Calculated properties

Calculations on the etch step (*Si)3Si(OH) + H2O(g) + H2O(g) → (*Si)2Si(OH)2 + *SiH + H2O(g) (H2O breaking the Si-Si back bond, with a second H2O as the proton's relay) on Si(111) surface with each topmost Si atom capped by a single OH (in-plane cell area of 1.15 nm²) with HSE06-D3(BJ)//r²SCAN+rVV10 with a CCSD(T) cluster correction (remark: r2SCAN+rVV10 missed its lab check on barriers; a barrierless path may exist; a higher saddle may lie on the way; the saddle covers only a later part of the step; the saddle covers only part of the step) yield an Ea,rev (from adsorbed products) of 2.21 eV.

Calculations on the etch step *HfF2 + HF(g) → *HfF2-F + H (on 1 O), where F is shared with Hf (HF splitting its H-F bond; once the site has reacted with 2 HF) on clean monoclinic HfO2(001) surface (cell area 1.06 nm²) with RPBE//r²SCAN+rVV10 (remark: not checked against measurements; a barrierless path may exist; a higher saddle may lie on the way; a lower path may exist; the product is barely a minimum; the saddle covers only a later part of the step; the saddle covers only part of the step; the saddle may be that of another motion; the surface is metastable, as it has a lower form) yield an energy barrier for the back reaction of 0.02 eV.

Calculations on the reaction Zn-O-H* + InMe3 → Zn-O-InMe2* + CH4 (next cycle's ligand exchange; following O-H* + ZnMe2 → O-ZnMe* + CH4 and then O-ZnMe* + H2O → O-Zn(OH)* + CH4; the grafted Zn is bonded to one O and one OH of the surface) on OH-terminated α-cristobalite SiO2(101) with 4.9 OH nm⁻² as single silanols (simulation cell of area 1.63 nm²) with r²SCAN+rVV10 (remark: this method missed its lab check on barriers; a lower path may exist; other bonds change too) yield an activation barrier for the reverse reaction, starting from the adsorbed products of 1.65 eV.